- tetragonal ordered CoGa0.5Al0.5 (space group P4/mmm): DFT-r2SCAN maximum on-site magnetic moment 0.64 μB, magnetisation μ0M 0.00 T, spin polarization ratio at the Fermi energy (absolute value) 0.00 %, energy of the lowest non-ferromagnetic order relative to the ferromagnetic state -34 meV per magnetic atom
- AlCrGeSe5 (space group P-1): r2SCAN+rVV10 maximum on-site magnetic moment 2.95 μB, magnetisation μ0M 0.00 T, energy of the lowest non-ferromagnetic order relative to the ferromagnetic state -8 meV per magnetic atom
- tetragonal CoGaGeO5 (space group P4/nmm): r2SCAN+U (remark: the magnetic order is undecided) maximum on-site magnetic moment 2.80 μB, magnetisation μ0M 0.00 T
- rhombohedral InMoO3 (space group R3c): r2SCAN+U (remark: the magnetic order is undecided) maximum on-site magnetic moment 1.82 μB, magnetisation μ0M 0.56 T, energy of the lowest non-ferromagnetic order relative to the ferromagnetic state 0.0 meV per magnetic atom